Computed values

r²SCAN gives an ordered alloy with lead at a site fraction x = 1/16 on the silicon sublattice of silicon (space group Fd3̄m) (neutral Si₁₅Pb supercell, space group F4̄3m, uniaxial tension along [111], all other stress components relaxed) a lateral strain normal to both the tensile axis and [11̄0] at 15% elongation of -1.7 %, a lateral strain normal to both the tensile axis and [11̄0] at 16.5% elongation of -1.9 %, a lateral strain normal to both the tensile axis and [11̄0] at 17.5% elongation of -2.0 %, a lateral strain normal to both the tensile axis and [11̄0] at 18.8% elongation of -2.2 % and a lateral strain normal to both the tensile axis and [11̄0] at 20% elongation of -2.3 %.
r²SCAN predicts that an ordered alloy with boron at a site fraction x = 1/8 on the aluminum sublattice of aluminum nitride (space group P6₃mc) (wurtzite phase, neutral Al₇BN₈ cell with P3m1 symmetry, under uniaxial tensile stress in the [0001] direction) has a transverse strain along [21̄1̄0] at 1% tensile strain of -0.2 %, a transverse strain along [21̄1̄0] at 2.5% tensile strain of -0.4 %, a transverse strain along [21̄1̄0] at 5% tensile strain of -0.8 %, a transverse strain along [21̄1̄0] at 6.2% tensile strain of -1.0 %, a transverse strain along [21̄1̄0] at 7.5% tensile strain of -1.1 % and a transverse strain along [21̄1̄0] at 8.1% tensile strain of -1.2 %.
r²SCAN predicts that gallium(III) nitride (space group P6₃mc) (wurtzite, [0001] tension at a fixed hydrostatic pressure of 4 GPa, other stress components relaxed, stress and strain relative to the hydrostatic state) has a lateral strain normal to both the tensile axis and [21̄1̄0] at 1% elongation of -0.2 %, a lateral strain normal to both the tensile axis and [21̄1̄0] at 2.5% elongation of -0.5 %, a lateral strain normal to both the tensile axis and [21̄1̄0] at 5% elongation of -0.9 %, a lateral strain normal to both the tensile axis and [21̄1̄0] at 7.5% elongation of -1.2 %, a lateral strain normal to both the tensile axis and [21̄1̄0] at 10% elongation of -1.4 % and a lateral strain normal to both the tensile axis and [21̄1̄0] at 12.5% elongation of -1.5 %.
r²SCAN predicts that iridium (space group Fm3̄m) (tensile loading in the [221] direction, uniaxial stress state) (remark: past the first instability in r2SCAN) has a lateral strain normal to both the tensile axis and [11̄0] at 7.5% elongation of -2.1 %, a lateral strain normal to both the tensile axis and [11̄0] at 8.8% elongation of -2.5 %, a lateral strain normal to both the tensile axis and [11̄0] at 10% elongation of -3.0 %, a lateral strain normal to both the tensile axis and [11̄0] at 11.2% elongation of -3.5 % and a lateral strain normal to both the tensile axis and [11̄0] at 12.5% elongation of -4.3 %.